Compound, Space group, System, Theory, Remark, Result
O-vacancy–2H complex near the interface of an amorphous HfO2 overlayer on monolayer WS2, -, 1.1 Å into the a-HfO2 from interface 1, HSE06+D3(BJ), one site in one model; the defect moves or rebonds away from this site; a lower structure may be missing; the passivant doesn't stay bonded at the defect; not checked against measurements, "reaction energy for passivation exchanging atoms with gas-phase H2, Fermi level at mid-gap of monolayer WS2, exothermic negative -1.26 eV"
Mo interface diffusion at the Ru(0001) ∥ TiN(111) CSL interface (N termination), -, "16:13 surface unit cells, twist angle 13.9°, in-plane strain in TiN of 0.3% and 0.3%", r²SCAN, this method missed its lab check; an idealized interface, energy of substitutional Mo above the most favourable Mo configuration there 0.00 eV; relative stability of the Mo_Ru–V_Ru pair (energy above the most stable Mo state there) 0.81 eV
alpha-quartz GeO2, P3121, "Al on Ge's site next to Si on Ge's site, charge -1, C1 symmetry, local vibrational mode: the 8th highest of 11, in a phonon gap", r²SCAN, -, mode kinetic energy fraction on O at 1.64 Å from the defect Si atom (higher value of 2 such neighbors) 0.22; KE(O)/KE(mode) for O at 1.64 Å from defect Si (lower ratio of 2 such atoms) 0.18; KE(defect Si)/KE(mode) 0.15; fraction of the mode's kinetic energy on one O atom 1.59 Å from the defect Si atom 0.11; KE(defect Al)/KE(mode) 0.06; mode kinetic energy fraction on O at 1.75 Å from the defect Al atom (higher value of 2 such neighbors) 0.06
(110)-cut slab of B1-GaN (Fm-3m) with 10 cationic layers and vacuum on both sides, -, "(2×2) surface cell of 50 Å², 5 H2O adsorbed per side", one-shot HSE06 on r2SCAN+rVV10 orbitals and geometries, not checked against measurements; sensitive to the arrangement of H; the k-mesh can miss a band edge, IP (average of both sides) 4.08 eV; electron affinity averaged over both surfaces 1.47 eV; calculated energy gap (counting any surface states) 2.61 eV
amorphous 3:2:1 indium-gallium-zinc oxide, -, "O atom (bonded to 2 In, 1 Ga and 1 Zn; 3.20 Å from the defect) at an O vacancy with one H 3.5 Å away (charge -1; as H on metal; the missing O was bonded to 1 Ga and 3 Zn; the metals nearest to the vacant site are Zn at 1.5 Å, Ga at 1.7 Å, Zn at 2.0 Å, In at 3.3 Å and Ga at 3.5 Å)", HSE06 on r2SCAN geometries, "such values missed their lab check; a learned potential made the glass; metals trap two of the electrons, and in HSE06 such forms are almost never as stable as charge +1", ¹⁷O quadrupolar coupling constant C_Q -2.31 MHz
gallium phosphide, -, "P-site Te paired with Ga-site Zn (Te_P–Zn_Ga), charge 0, atom: Ga with 3 P at 2.34 Å and 1 Te at 2.61 Å, 2.6 Å from the defect", r²SCAN, -, ground-state partial charge on gallium from Bader analysis 0.76 e; change in Ga Bader charge relative to the perfect crystal -0.04 e
otherwise H-covered Si(001)-2×1, -, "band of the antisymmetric deformation of SiH3 bonded to C (2 modes per cell) at the reacting site after the step Si2H6(g) → SiH3* + SiH3* (at the two atoms of one dimer (bare Si and bare C)), 2.4 nm² cell", r2SCAN+rVV10, the product may have lower forms, "lowest harmonic frequency in the band 940 1/cm; highest harmonic frequency in the band 951 1/cm; harmonic vibrational wavenumber for light polarised along the surface normal 951 1/cm; infrared absorption wavenumber (harmonic approx., in-plane field) 940 1/cm"
Hf–O cleavage reaction Hf(OSiH3)2(OH)–OSiH3 + HF + H3O⁺ in water (hafnium silicate cluster model), -, "3 additional explicit water molecules, 1 M pre-associated etchant, alternative to the lowest pathway found, incoming group binds to the metal first", PBE0-D3(BJ)/SMD//B3LYP-D4, "this method missed its lab check; the metal has fewer neighbors than in many solids, so may react far more easily than its film; the metal may hold too few waters; ωB97M-V's barriers on metals are below measured ones; forms with a further bridge, which can be much lower, were left out", largest free energy barrier at 25 °C measured from the reactants or any preceding minimum 42.4 kJ mol⁻¹